Calculated properties

IrAsTe in Pmn21 by r2SCAN meta-GGA → computed smallest direct gap 1.458 eV
SrTa2O6 in P-31m by DFT-LDA → computed smallest direct gap 4.352 eV; vs expt.: SrTa2O6 (orthorhombic, Pnma): band gap = 4.4 eV
CuGaClBr3 in P1 by DD-r2SCANH → computed smallest direct gap 4.479 eV
InAl4N2P3 in R3m by B1WC → computed smallest direct gap 0.666 eV